## Ti2IrRh9 (space group P4/mmm), neutral Rh-on-Ir antisite defect (Rh_Ir), periodic cell with 48 atoms
optB88-vdW results
density of states within about 0.4 eV of the Fermi level: 0.940 states/eV per atom

## YSi3 (space group I4/mmm), substitutional Mo impurity at the Y site (Mo_Y) (12-fold site), sublattice concentration 1/8
LDA results
density of states within about 0.4 eV of the Fermi level: 0.438 states/eV per atom

## YIr3 (space group C2/m), neutral interstitial H atom (H_i), periodic cell with 36 atoms
PBEsol results
density of states within about 0.4 eV of the Fermi level: 0.872 states/eV per atom

## YGa6 (space group P4/nbm)
HSE06 results
density of states within about 0.4 eV of the Fermi level: 0.162 states/eV per atom

## Zr4S5SeTe2 (space group Pm)
r²SCAN-L results
density of states within about 0.4 eV of the Fermi level: 0.136 states/eV per atom

## BaNiRuGe2 (space group I-4m2), neutral Ge-on-Ni antisite, 25-atom cell
HSE06 results
density of states within about 0.4 eV of the Fermi level: 0.380 states/eV per atom

## Y4BiTe3 (space group Cmmm), neutral Te-on-Bi antisite defect (Te_Bi), periodic cell with 32 atoms
rMS-RPBEl results
density of states within about 0.4 eV of the Fermi level: 0.537 states/eV per atom

## HfFePd6 (space group P4/mmm), neutral Fe-on-Pd antisite defect (Fe_Pd) (next to 4 Hf and 8 Pd), periodic cell with 32 atoms
PBEsol results
density of states within about 0.4 eV of the Fermi level: 0.730 states/eV per atom
spin polarisation near the Fermi level: -49.52 %
net spin moment of the cell: 20.56 μB
largest spin moment on one atom: 3.347 μB